Calculations on a (101)-oriented surface of Al₂SiO [I-42d] (outermost layer a half-occupied layer of Al, subsurface O) with r2SCAN yield a mean in-plane tensile surface stress of 1.9 N/m.

Calculations on a (11-20)-oriented surface of La₃BeVS₇ [P6₃] (outermost layer La, subsurface LaS₂) with r2SCAN yield a mean in-plane tensile surface stress of 0.2 N/m.

Calculations on a (10-10)-oriented surface of Sc₂RuAl₃ [P6₃/mmc] (outermost layer Sc₂Al, subsurface 2 Al) with r2SCAN yield a mean in-plane tensile surface stress of 1.9 N/m.

With r2SCAN, we obtain for the (110) surface of B2 MnZn [Pm-3m] (ending in MnZn over MnZn) a mean in-plane tensile surface stress of 1.5 N/m.

With r2SCAN+rVV10, we obtain for the (010) surface of BaAu2SnS4 [C2221] (ending in Ba over 2 S) a mean in-plane tensile surface stress of 0.1 N/m.

With r2SCAN, we obtain for a (001)-oriented surface of TiNb₅C₄ [C2/m] (outermost layer a half-occupied layer of Nb, subsurface Nb and C) a mean in-plane tensile surface stress of 1.1 N/m.

With r2SCAN, we obtain for a (100)-oriented surface of Cu₂ZrIn [Fm-3m] (outermost layer a half-occupied layer of Cu, subsurface ZrIn) a mean in-plane tensile surface stress of 1.7 N/m.

With r2SCAN, we obtain for the (101) surface of SrLa2Ta2N6 [I4/mmm] (ending in TaN over N) a mean in-plane tensile surface stress of 2.4 N/m.